1. Si7Ge2Sn5 in No. 160, -1.6% biaxial strain in the (10-10) plane: DFT-r2SCAN E_strain 6.272 meV per atom, half-trace of the in-plane stress tensor (compression negative) -2.404 GPa
2. SnWO4 in No. 52, +4.5% shear strain between [001] and [100]: PET-OMAD-S+D3(BJ) (machine-learned potential) E_strain 4.181 meV per atom, shearing stress (τ) 2.218 GPa
3. O1-NiO2 in P-3m1, -0.8% uniaxial strain along [1-100]: r²SCAN+rVV10 E_strain 0.737 meV per atom, axial stress under uniaxial loading (tensile positive) -2.893 GPa
4. NiPtGe2 in No. 6, +2.4% biaxial strain in the (100) plane, other dimensions held: PET-OMat-S (machine-learned potential) E_strain 15.96 meV per atom, half-trace of the in-plane stress tensor (compression negative) 6.521 GPa
5. ordered InAs0.5P0.5 in No. 123, +2.25% shear strain between [001] and [110]: BEEF-vdW (remark: doubtful: the k-mesh, or the interpolation on it, may be too coarse) E_strain 0.486 meV per atom, shearing stress (τ) 0.377 GPa
6. ordered Mg0.25Zn0.75O in No. 6, -0.75% uniaxial strain along [001]: DFT-PBEsol E_strain 0.261 meV per atom, axial stress under uniaxial loading (tensile positive) -0.852 GPa
7. Sc3Sb2Te in No. 194, +2% uniaxial strain along [1-100]: MACE-MPA-0 (machine-learned potential) E_strain 2.508 meV per atom, axial stress under uniaxial loading (tensile positive) 1.554 GPa
8. Ni7PdSi8 in No. 8, -1% biaxial strain in the (010) plane: GFN1-xTB (tight binding) (remark: doubtful: it relaxed to a cell whose proportions differ from the given one's by over 8%) E_strain 0.721 meV per atom, half-trace of the in-plane stress tensor (compression negative) -0.775 GPa
9. rhombohedral Sb2Te3, +2.25% shear strain between [1-100] and [0001]: r²SCAN+D3(BJ) E_strain 0.988 meV per atom, shearing stress (τ) 0.404 GPa
10. BaAl4O7 in C2/c, +1.2% uniaxial strain along [001]: DFT-PBEsol E_strain 0.899 meV per atom, axial stress under uniaxial loading (tensile positive) 1.909 GPa
11. Lu3CuO6 in P-1, +3% uniaxial strain along [010], other dimensions held: DFT-r2SCAN E_strain 10.96 meV per atom, axial stress under uniaxial loading (tensile positive) 10.29 GPa
12. BiSb3SeTe5, 2D sheet, +4% uniaxial strain in its plane, at right angles to a shortest lattice vector, other dimensions held: MACE-MPA-0 (machine-learned potential) E_strain 6.947 meV per atom, σ2D (uniaxial, tensile positive) 1.608 N/m
13. C4H6Cl10Ge4 in No. 2, +0.5% uniaxial strain along [010]: rVV10 E_strain 0.042 meV per atom, axial stress under uniaxial loading (tensile positive) 0.016 GPa
14. BiSn3Cu4Ba2 in No. 115, +2% biaxial strain in the (100) plane: DFT-HSE06 E_strain 5.718 meV per atom, half-trace of the in-plane stress tensor (compression negative) 1.811 GPa
15. BiAg6Au2 in No. 71, +2.25% shear strain between [100] and [001]: DFT-PBEsol E_strain 1.327 meV per atom, shearing stress (τ) 1.026 GPa
16. Zr2TiS3Se3 in R3, -0.5% uniaxial strain along [11-20]: rev-vdW-DF2 E_strain 0.216 meV per atom, axial stress under uniaxial loading (tensile positive) -0.575 GPa